clean Ru(0001) surface, reaction AlH3(NMe3) → AlH2(NMe3)* + H* (AlH3(NMe3) = trihydrido(trimethylamine)aluminium) at a full inhibitor layer of (dimethylamino)trimethylsilane (bound by SiMe3(NMe2) → SiC5H14N* + ½ H2; 1.9 per nm²), less one molecule per cell,, 1.57 nm² cell by r2SCAN+rVV10 (remark: not checked against measurements; an unconfirmed saddle) => TS energy relative to separated reactants -4.14 eV, change in transition-state energy on inhibition, inhibited minus uninhibited, most favourable site on each surface 0.44 eV
bare TiN(100), reaction RuCpEt(CO)2 → Ru(C5H5)Et(CO)* + CO* (RuCpEt(CO)2 = dicarbonyl(cyclopentadienyl)(ethyl)ruthenium) at a full inhibitor layer of butanethiol (bound by BuSH → C4H9S* + ½ H2; 5.6 per nm²), 1.78 nm² cell, gas at 10 Pa by transition-state theory on optB88-vdW//r2SCAN+rVV10 (remark: not checked against measurements; a structure isn't fully relaxed; from a constrained structure, not a true saddle; its electronic state is in doubt; other bonds change too; the reference layer relaxed to a lower form; with estimated vibrations) => log10 of the surface reaction rate constant relative to the adsorbed state, k in s⁻¹, T = 250 °C -41.9
amorphous HfO2 with 6.7 OH/nm², reaction O-H* + Hf(NMe2)4 → O-Hf(NMe2)3* + HNMe2 (Hf(NMe2)4 = tetrakis(dimethylamido)hafnium) at a full inhibitor layer of benzotriazole (bound by benzotriazole + OH* → C6H4N3* + H2O; 4.2 per nm²), 1.19 nm² cell, gas at 10 Pa by transition-state theory on r2SCAN+rVV10 (remark: not checked against measurements; a higher saddle may lie on the way; a surface atom is drawn up, over an unknown barrier; an unconfirmed saddle; one patch of a glass that a learned potential made; with estimated vibrations) => base-10 logarithm of the Arrhenius A factor for reaction from the adsorbed precursor state in s⁻¹ at 250 °C 9.9, log10 of the surface reaction rate constant relative to the adsorbed state, k in s⁻¹, T = 250 °C -22.6
amorphous SiO2 with 4.1 OH/nm², reaction O-H* + Ru(acac)3 → O-Ru(acac)2* + Hacac (Ru(acac)3 = tris(acetylacetonato)ruthenium) at a full inhibitor layer of acetic acid (bound by AcOH + OH* → C2H3O2* + H2O; 3.4 per nm²), less one molecule per cell,, 1.45 nm² cell, gas at 10 Pa by transition-state theory on optB88-vdW//r2SCAN+rVV10 (remark: not checked against measurements; crowded by its periodic images; from a constrained structure, not a true saddle; one patch of a glass that a learned potential made; the slab has a lower form; the top may be a constrained point on the way into the layer; with estimated vibrations) => log10 of the surface reaction rate constant relative to the adsorbed state, k in s⁻¹, T = 250 °C -5.5
clean Cu(111) surface, reaction [C6H6N]* + Ru(EtCp)(NC4H4) → EtCp* + [C6H6N]Ru(NC4H4) (Ru(EtCp)(NC4H4) = (ethylcyclopentadienyl)(pyrrolyl)ruthenium) at a full inhibitor layer of aniline (bound by aniline → C6H6N* + ½ H2; 5.4 per nm²), 1.48 nm² cell, gas at 10 Pa by transition-state theory on r2SCAN+rVV10 (remark: not checked against measurements; a higher saddle may lie on the way; a surface atom is drawn up, over an unknown barrier; no saddle was found; the products lie above the transition state; with estimated vibrations) => log10 of the net turnover frequency in s⁻¹ at 150 °C, neglecting competing reactions -53.4, log10 of the net turnover frequency in s⁻¹ at 250 °C, neglecting competing reactions -42.6, log10 of the net turnover frequency in s⁻¹ at 350 °C, neglecting competing reactions -35.3
W(110), with half a layer of O in threefold hollows (2×1), reaction MoOCl4 → MoOCl3* + Cl*, 1.13 nm² cell, gas at 10 Pa by transition-state theory on r2SCAN+rVV10 (remark: this method missed its lab check on sticking probabilities; a structure isn't fully relaxed; with estimated vibrations) => lg(k_rev/s⁻¹), T = 250 °C 2.0, log10 of the reactive sticking probability at 250 °C 0.0